{"compound": "Sc3Au2CuZn3", "space_group": "P-62m", "system": "(10-10) face, 18.2 Å thick film", "method": "r2SCAN+SOC", "DOS within ~0.2 eV of EF [states/eV per atom]": 0.671}
{"compound": "SrCa5Zn4", "space_group": "P4/mmm", "system": "(101) face, 10.8 Å thick film", "method": "BEEF-vdW", "remark": "doubtful", "DOS within ~0.2 eV of EF [states/eV per atom]": 0.925}